First-principles data

CsRbF2 in P4/mmm, #123 was studied in DFT-r2SCAN (remark: doubtful), where its direction-averaged hole mass mh (harmonic mean) equals 2.906 m₀.